MS-B86bl run on NbPd2Al in P4/mmm, Ge substituting for Al, 1 in 8 (remark: doubtful: it includes the strain energy of another functional's geometry) finished: substitutional energy = 1.34 eV
MACE-MPA-0 (machine-learned potential) run on Al2N2TaTi3 in P3m1, sulfur substitutional on nitrogen (next to 3 Ta and 3 Ti), 1 of 8 replaced finished: substitutional energy = 2.76 eV
r²SCAN+rVV10 run on MnRh2S4 in I41/amd, palladium substitutional on rhodium, 1 of 8 replaced finished: substitutional energy = 1.17 eV
WC run on As4BeMgSi2 in I-4, antimony substitutional on silicon (site 2 of 2), 1 of 16 replaced (remark: doubtful: it includes the strain energy of another functional's geometry) finished: substitutional energy = 1.16 eV
r²SCAN+rVV10 run on CoRhSi2Sr in I-4m2, nickel substitutional on silicon, 1 of 10 replaced finished: substitutional energy = 2.32 eV
DFT-PBEsol run on As4Ga3In3P2 in P1, sulfur substitutional on arsenic (site 3 of 4), 1 of 8 replaced (remark: doubtful) finished: substitutional energy = -0.31 eV
hybrid DFT (HSE06) run on AlSr in Cmcm, tin substitutional on aluminum (4-fold site), 1 of 16 replaced finished: substitutional energy = -0.74 eV
MS1 run on Zr5Te4 in I4/m, Lu substituting for Zr (7-fold site), 1 in 15 (remark: doubtful: it includes the strain energy of another functional's geometry) finished: substitutional energy = 0.07 eV
DFT (r2SCAN) run on InLaPo2 in Amm2, lead substitutional on indium, 1 of 6 replaced finished: substitutional energy = 0.65 eV
DFT (r2SCAN) run on Co6NbTi5 in C2/m, iridium substitutional on cobalt (next to 5 Co, 2 Nb and 6 Ti), 1 of 12 replaced finished: substitutional energy = -1.27 eV
DFT-PBEsol run on IrO2 in Pa-3, Br substituting for O, 1 in 16 finished: substitutional energy = 4.81 eV
DFT (r2SCAN) run on As3GaIn2 in Pm, sulfur substitutional on arsenic (site 3 of 6), 1 of 12 replaced (remark: doubtful) finished: substitutional energy = -0.01 eV